r2SCAN gives Na3VO4 (I-42m) a B0 of 54 GPa.

r2SCAN gives orthorhombic Th3Tl5 (Cmcm) a formation energy from the elements of -0.25 eV atom⁻¹.

HSE06 gives monoclinic Ga2InP3 (Cc) a valence band complexity factor Nv*K* from HSE06 of 1.7, a minimum effective mass of holes over all directions at the HSE06 level of 0.38 m_0, a HSE06 hole effective mass along the heaviest direction of 0.72 m_0, a smallest HSE06 direct gap between the top two valence bands near the band edge of 0.02 eV, an assured Nv*K* for holes (HSE06) of 1.7 and an assured hole DOS mass mdh calculated with the HSE06 hybrid functional of 0.72 m_0.

LDA gives tetragonal NiPt2Sn (I4/mmm) a density of 16.13 g/cm^3, an energy relative to the most stable decomposition products of 42 meV atom⁻¹ and an electronic DOS g(EF) of 0.51 per eV per atom.

r2SCAN+rVV10 predicts that tetragonal MoO6Sc2 (P42/mnm) has a density of 4.48 g/cm^3, an energy relative to the most stable decomposition products of 24 meV atom⁻¹ and an energy of cohesion of 6.61 eV atom⁻¹.

a hydrogen-like model (on r2SCAN's band mass) gives interstitial Si in Ta3N5 (Cmcm) (remark: a hydrogen-like estimate) a donor CTL below the CB minimum of 0.00 eV.

r2SCAN predicts that orthorhombic AsCoRh (Pnma) has a B0 of 203 GPa.

r2SCAN gives a trigonal AlHfMn8Zr2(11-22) slab (P3m1) a surface energy γ of 1.90 J/m2.

r2SCAN predicts that hexagonal Nd5Sb3 (P63/mcm) has a volume of 30.8 Å3/atom.

r2SCAN gives hexagonal Co7Fe (P-6m2) an elongation of the equilibrium morphology of 1.04, a flatness of the equilibrium crystal shape of 1, a weighted surface energy of the Wulff shape of 2.29 J/m2, an energy of formation for a particle 5 nanometres in size of 0.241 eV atom⁻¹, a particle sphericity from the Wulff construction of 0.96 and an area fraction of {0001} facets in the Wulff shape of 12 %.

the study of doping limits (r2SCAN, against HSE06's band edges) predicts that cubic In2OTi6 (Fm-3m) has an n-type doping limit (E_CBM − EF) of -0.25 eV and an EF − EV at the p-type doping limit of -0.15 eV.

r2SCAN predicts that a tetragonal Hf3Si(130) slab (P42/n) has a surface energy γ of 2.12 J/m2.